{"formula": "amorphous SiO₂ surface with an OH density of 4.1 nm⁻²", "case": "reaction O-H* + O-SiI3* → (O)2SiI2* + HI (later ligand exchange; following O-H* + SiI4 → O-SiI3* + HI; the grafted Si is bonded to one O of the surface), periodic surface cell, 1.45 nm²", "xc": "ωB97M-V//r²SCAN+rVV10", "remark": "r2SCAN+rVV10 missed its lab check on barriers; one patch of a glass that a learned potential made", "activation barrier [eV]": 1.35, "reverse barrier (from the adsorbed products) [eV]": 1.36}